Computed values

[RPBE//r2SCAN+rVV10] Ge(111), with one H on each top Ge atom, etch step (*Ge)GeH2(OH) + HCl(g) → *GeH + GeH2Cl(OH)(g) (HCl breaking the last Ge-Ge back bond), 1.25 nm² cell (remark: r2SCAN+rVV10 missed its lab check on barriers): barrier height ΔE‡ above the adsorbed pre-reaction complex = 1.76 eV, E(TS) − E(separated reactants) = 1.63 eV, ΔE‡_rev (adsorbed products → TS) = 1.89 eV
[RPBE//r2SCAN+rVV10] α-cristobalite SiO2(101) with 4.9 single silanols per nm², reaction Ga-O-H* + InMe3 → Ga-O-InMe2* + CH4 (next cycle's ligand exchange; following O-H* + GaMe3 → O-GaMe2* + CH4 and then O-GaMe2* + H2O → O-GaMe(OH)* + CH4 and then O-GaMe(OH)* + H2O → O-Ga(OH)2* + CH4; the grafted Ga is bonded to one O and one OH of the surface), 1.63 nm² cell (remark: r2SCAN+rVV10 missed its lab check on barriers; the reference surface relaxed to a lower form; the starting fragment isn't quite the equation's): intrinsic activation energy (adsorbed state to transition state) = 0.49 eV, ΔE‡ relative to separated reactants = 0.32 eV, ΔE‡_rev (adsorbed products → TS) = 1.04 eV
[ωB97M-V//r2SCAN+rVV10] H-terminated Si(111), reaction GeCl2(g) + H* → GeHCl2* (insertion in a surface bond) at a surface Si atom, 1.15 nm² cell (remark: not checked against measurements): ΔE‡ (from the adsorbed state) = 1.22 eV, apparent activation energy (TS relative to the separated reactants) = 0.86 eV, activation energy for the back reaction = 1.73 eV, overall energy barrier (largest rise from any state to a later one) = 1.22 eV
[rev-vdW-DF2//r2SCAN+rVV10] β-Si3N4(0001) terminated with 6.0 NH2 and 6.0 NH groups per nm², reaction N-SiF3* + NH3 → N-SiF2(NH2)* + HF (co-reactant's ligand exchange; following N-H* + SiF4 → N-SiF3* + HF; the grafted Si is bonded to one NH of the surface), 1.50 nm² cell (remark: r2SCAN+rVV10 missed its lab check on barriers): intrinsic activation energy (adsorbed state to transition state) = 0.76 eV, ΔE‡ relative to separated reactants = 0.27 eV, ΔE‡_rev (adsorbed products → TS) = 0.25 eV, overall energy barrier including desorption (largest rise from any state to a subsequent one) = 1.32 eV